aqueous [Ge(C3H2O4)(H2O)], trigonal pyramidal, singlet, ligand bound by 2 carboxyl O; ligand, in any protonation state: malonate by B3LYP-D4/C-PCM with 12 explicit outer waters → average Ge–O bond distance for coordinated carboxy groups 1.956 Å, mean Ge–O(water) bond distance 1.991 Å, number of solute–outer water hydrogen bonds with the solute as donor 2, n_HB accepted from outer-shell waters 5
gas-phase dissociative ionization e⁻ + BPhCl2 → BCl2⁺ + Ph + 2 e⁻ by PBE0-D3(BJ)//ωB97X-D3(BJ) (remark: not checked against measurements) → minimum energy thermochemically required for the reaction at 0 K 12.41 eV
organosilicate glass (SiCOH) with 25% of its bridges as Si-CH2-Si (Si32C16O48H32 model), reaction Si-O + CH3OH → Si-OCH3 + H-O of one molecule with one Si-O bond, attack on Si bonded to 3 O and 1 C, cleaving one typical 1.62 Å bond to O that bridges 2 Si at 133° by r2SCAN on r2SCAN+rVV10 geometries (remark: the same calculation in r2SCAN+rVV10 missed its lab check on reaction energies; the glass is a bond-switching model) → net reaction energy E_rxn (reference: molecule in vacuum and empty glass matrix, negative values favorable) 1.42 eV
HfF4 (-111), reaction Hf(hfac)2* + 2 F* → Hf vacancy + HfF2(hfac)2(g) at a top Hf atom (originally bonded to 6 F), A = 1.78 nm² per surface cell by r2SCAN+rVV10 (remark: not checked against measurements) → etch product desorption energy 3.45 eV
gas-phase dissociative electron attachment e⁻ + Pt(C2Me2)(CO)2 → Pt(CO)2⁻ + MeC≡CMe, C2Me2: 2-butyne by ωB97M-V//ωB97X-D3(BJ) (remark: not checked against measurements) → minimum energy thermochemically required for the reaction at 0 K 0.41 eV
Ni2Al3 (P-3m1), dissolved Li, rich limits set by the pure elements or spontaneous vacancies, ignoring other compounds by RPBE on r2SCAN geometries (remark: the same calculation in r2SCAN missed its lab check; this route is in doubt) → equilibrium E_a for Ni-vacancy-assisted diffusion from the ground-state site, Ni-rich 5.44 eV, equilibrium E_a for Al-vacancy-assisted diffusion from the ground-state site, Ni-rich 2.47 eV, equilibrium E_a for Ni-vacancy-assisted diffusion from the ground-state site, Al-rich 2.68 eV, equilibrium E_a for Al-vacancy-assisted diffusion from the ground-state site, Al-rich 4.68 eV
tetragonal HfAl3 (I4/mmm), free-standing [100] nanowire (d = 0.81 nm), D0_22, 12-atom repeat unit (Al9Hf3), T = 300 K, axial transport by RPBE on rescaled r2SCAN geometries (remark: not checked against measurements; functionals differ widely on its moments) → ballistic electrical conductance for a chemical potential shift of -0.2 eV 3.79 G₀, ballistic electrical conductance for a chemical potential shift of -0.1 eV 4.33 G₀, ballistic electrical conductance for a chemical potential shift of +0.1 eV 3.60 G₀, ballistic electrical conductance for a chemical potential shift of +0.2 eV 3.97 G₀
α-cristobalite SiO2(101) with a single-silanol density of 4.9 nm⁻², band of the Si-O stretch of OH bonded to Si (mixed with the motion of the slab's own bonds; the lower in wavenumber of 2 such; 2 modes per cell) at the reacting site after the step O-H* + Si(nPr)(OMe)3 → O-Si(nPr)(OMe)2* + MeOH, A_cell = 1.6 nm² by r2SCAN+rVV10 (remark: such values missed their lab check in r2SCAN+rVV10; the product may have lower forms) → lower end of the band's harmonic frequency range 904 cm-1, harmonic frequency ω of the band's highest-frequency mode 910 cm-1